First-principles data

* Fe2Ba2CuN3 (space group C2/c): PBEsol formation energy -0.55 eV/atom
* copper cadmium germanium selenide (space group P1): WC (remark: doubtful: it includes the strain energy of another functional's geometry) energy difference ΔE with respect to the I-42m ordered configuration 11.80 meV atom⁻¹
* In5GaN4Sb2 (space group Pmm2): LDA formation energy -0.22 eV/atom
* AgP3O8 (space group C2/m): MACE-MPA-0 (machine-learned potential) (remark: without LO-TO splitting) highest Γ-point phonon frequency 1187 cm-1